ωB97M-V/C-PCM//B3LYP-D4 predicts that the attack of OH⁻, accompanied by N(CH₃)₄⁺, that cleaves the Ge–Si bond of Ge(SiH₃)₃-SiH₃ (a molecular model of SiGe) in water (explicit solvation by 3 extra waters, 1 molar etchant in preassociated form, direct channel, not via an adduct) (remark: this method missed its lab check; in ωB97M-V/SMD it lies below a neighboring minimum, so is no barrier from that side) has a free energy of activation for step 1 (Ge-Si bond rupture with Ge-O bond formation) relative to the separate reactants at 25 °C of 122.2 kJ mol⁻¹.

LC-ωPBE-D3(BJ)/SMD//B3LYP-D4 predicts that the aqueous cleavage of the Si-N bond of SiF3-N(SiH3)2 (a cluster model of silicon nitride) by HF2⁻ (no further explicit waters, etchant at 1 mol/L, associative path) (remark: this method missed its lab check; no saddle was found, so a constrained structure stands in for it; in ωB97M-V/SMD it lies below a neighboring minimum, so is no barrier from that side; with so few waters the separated reactants lie too high, so the etchant seems too reactive) has a ΔG of TS1 for Si-F bond formation at 25 °C with respect to the separate reactants of 29.8 kJ mol⁻¹.

LC-ωPBE-D3(BJ)/SMD//B3LYP-D4 gives OH⁻-driven scission of the Si–P bond of SiF₃–PH₂, a cluster model of P-doped silicon, in aqueous solution (extra explicit waters: 3, etchant: 1 M, mechanism: associative) (remark: this method missed its lab check; no saddle was found, so a constrained structure stands in for it) a ΔG at 25 °C from the separated reactants to the first transition state (Si–O bond formation with hydrogen transfer) of 39.4 kJ mol⁻¹.

ωB97M-V/SMD//B3LYP-D4 predicts that the aqueous-phase reaction of OH⁻ with SiF₃-SiH₂F (Si cluster model) that breaks the Si-Si bond (extra explicit waters: 3, etchant: 1 M, mechanism: associative) (remark: this method missed its lab check; no saddle was found, so a constrained structure stands in for it) has a ΔG of TS1 for Si-O bond formation at 25 °C with respect to the separate reactants of 25.3 kJ mol⁻¹.

ωB97M-V/SMD//B3LYP-D4 gives Si-N bond cleavage in Si(OH)₃-N(SiH₃)₂ (silicon nitride cluster model) by H₂O₂ in water, O-O bond of H₂O₂ retained (extra explicit waters: 3, etchant: 1 M, mechanism: associative) (remark: this method missed its lab check; in ωB97M-V/SMD it lies below a neighboring minimum, so is no barrier from that side) a ΔG at 25 °C from the separated reactants to the first transition state (Si–O bond formation with hydrogen transfer) of 75.9 kJ mol⁻¹.

ωB97M-V/SMD//B3LYP-D4 predicts that H₃PO₄-assisted hydrolysis of the Si–O bond in SiH₃-OH in water (extra explicit waters: 3, etchant: 1 M, mechanism: associative) (remark: this method missed its lab check; in ωB97M-V/SMD it lies below a neighboring minimum, so is no barrier from that side) has a ΔG at 25 °C from the separated reactants to the first transition state (Si–O bond formation with hydrogen transfer) of 49.4 kJ mol⁻¹ and a ΔG(TS2, Si–O cleavage + H transfer) vs. separated reactants at 25 °C of 51.7 kJ mol⁻¹.

ωB97M-V/SMD//B3LYP-D4 gives acid attack by aqueous H₃O⁺ on the silicon nitride model cluster Si(NHSiH₃)(OH)₂-NHSiH₃ with hydrolysis of its Si–N bond (extra explicit waters: 3, etchant: 1 M, mechanism: associative) (remark: this method missed its lab check) a ΔG of TS1 for Si-O bond formation at 25 °C with respect to the separate reactants of 43.1 kJ mol⁻¹, a ΔG(INT3, adduct) vs. separated reactants at 25 °C of 46.5 kJ mol⁻¹ and a free energy of the adduct INT4 relative to the isolated reactants at 25 °C of -6.7 kJ mol⁻¹.

ωB97M-V/SMD//B3LYP-D4 gives the wet-etch step in which HBr in water breaks the Ga-As bond of the GaAs cluster model GaCl₂(H₂O)-AsH₂ (route starting with metal binding of the new group, in 1 M pre-associated etchant with 3 extra explicit solvent waters) (remark: this method missed its lab check; includes the metal's uptake of water; the metal may hold too few waters) a ΔG_TS1 vs. isolated reactants (Ga-Br forms, Ga-O breaks, H transfer, 25 °C) of 38.5 kJ mol⁻¹, a Gibbs energy change at 25 °C from the separated reactants to the first intermediate (bond uncleaved, metal bearing a new group other than water) of -6.2 kJ mol⁻¹ and a Gibbs free energy change from the isolated reactants to the second transition state (hydrogen transfer) at 25 °C of 38.7 kJ mol⁻¹.

ωB97M-V/SMD//B3LYP-D4 predicts that the aqueous cleavage of the Mo-O bond of MoO2(OH)-OMoO2OH (a cluster model of MoO3) by H3PO4 (1 further explicit water, etchant at 1 mol/L, a path on which the metal first binds the new group) (remark: this method missed its lab check; includes the metal's uptake of water; the metal may hold too few waters; forms with a further bridge, which can be much lower, were left out) has a ΔG of TS1 for Mo-O bond formation at 25 °C with respect to the separate reactants of 5.1 kJ mol⁻¹, a free energy at 25 °C of the intermediate with the bond unbroken and a new non-aqua ligand on the metal centre, relative to the isolated reactants of -17.1 kJ mol⁻¹, a ΔG(TS2, Mo–O cleavage + H transfer) vs. separated reactants at 25 °C of 23.3 kJ mol⁻¹ and a Gibbs free energy change from the separated reactants to the product complex at 25 °C of 16.8 kJ mol⁻¹.

ωB97M-V/C-PCM//B3LYP-D4 gives H₃PO₄ etching of the Sn-O bond of the Sn(OH)₃-OIn(OH)₂(H₂O) cluster (model of an In, Ga, Zn or Sn oxide, e.g. IGZO or ITO) in water (3 extra explicit H2O, [etchant] = 1 M, incoming ligand coordinates to the metal first) (remark: this method missed its lab check; includes the metal's uptake of water; the metal may hold too few waters; forms with a further bridge, which can be much lower, were left out) a ΔG of TS1 for Sn-O bond formation at 25 °C with respect to the separate reactants of -88.9 kJ mol⁻¹, a Gibbs energy change at 25 °C from the separated reactants to the first intermediate (bond uncleaved, metal bearing a new group other than water) of -154.8 kJ mol⁻¹, a free energy of intermediate 2, with the bond unbroken and a new non-aqua ligand on the metal centre, relative to the isolated reactants at 25 °C of -100.0 kJ mol⁻¹, a relative Gibbs energy of TS3 (Sn-O scission, 25 °C, separated reactants = 0) of -98.1 kJ mol⁻¹ and a Gibbs free energy change from the separated reactants to the product complex at 25 °C of -109.8 kJ mol⁻¹.

ωB97M-V/SMD//B3LYP-D4 predicts that the aqueous oxidation of the Ga-N bond of Ga(OH)2(H2O)-NH2 (a cluster model of GaN) by H2O2 (3 further explicit waters, etchant at 1 mol/L, multistep oxidation) (remark: this method missed its lab check; includes the metal's uptake of water; the metal may hold too few waters) has a ΔG‡(TS1) relative to separated reactants (Ga–O formation + 2 H transfers, 25 °C) of 56.3 kJ mol⁻¹.

ωB97M-V/C-PCM//B3LYP-D4 gives the aqueous cleavage of the Si-N bond of SiF2-NH in the ring SiF2NH(SiH2NH) (a cluster model of silicon nitride) by HF2⁻ (3 further explicit waters, etchant at 1 mol/L, associative path) (remark: this method missed its lab check; in ωB97M-V/SMD it lies below a neighboring minimum, so is no barrier from that side) a ΔG of TS1 for Si-F bond formation at 25 °C with respect to the separate reactants of 31.7 kJ mol⁻¹.

ωB97M-V/SMD//B3LYP-D4 predicts that the reaction in which H₂O₂ oxidizes the Si-Si bond of the silicon model cluster Si(SiH₃)F₂-SiH₃ in water (with 2 extra water molecules treated explicitly, 1 mol L⁻¹ etchant, oxidation via a multistep mechanism) (remark: this method missed its lab check; in ωB97M-V/SMD it lies below a neighboring minimum, so is no barrier from that side) has a ΔG at 25 °C from the separated reactants to the first transition state (Si–O bond formation with hydrogen transfer) of 38.6 kJ mol⁻¹.

r2SCAN-D4/SMD//B3LYP-D4 gives the wet-etch step in which H₃PO₄ in water breaks the Si-O bond of the SiO₂ cluster model SiF₃-OSiH₃ (extra explicit waters: 2, etchant: 1 M, mechanism: associative) (remark: this method missed its lab check; in ωB97M-V/SMD it lies below a neighboring minimum, so is no barrier from that side) a ΔG of TS1 for Si-O bond formation at 25 °C with respect to the separate reactants of 22.7 kJ mol⁻¹ and a Gibbs free energy change at 25 °C from the isolated reactants to the third transition state (transfer of hydrogen) of 14.3 kJ mol⁻¹.

ωB97M-V/SMD//B3LYP-D4 predicts that Si-H bond cleavage in SiH(SiH₃)(OH)-H (Si cluster model) by aqueous HF (extra explicit waters: 3, etchant: 1 M, mechanism: associative) (remark: this method missed its lab check; in ωB97M-V/SMD it lies below a neighboring minimum, so is no barrier from that side) has a ΔG‡(TS1) relative to separated reactants (Si–F formation + 2 H transfers, 25 °C) of 55.0 kJ mol⁻¹.